Computed values

Compound; Theory; Remark; Result
yttrium oxide/SiGe stack; r²SCAN with hybrid band edges; "a learned potential made the glass; this method failed its lab check"; "CBO (Y2O3 − SiGe) 1.813 eV; VBO (SiGe − Y2O3) 2.77 eV"
nickel diarsenide/H-terminated diamond(110) interface; r²SCAN with HSE06 band edges; this method failed its lab check; "n-type Schottky barrier 4.91 eV; p-type Schottky barrier 0.39 eV"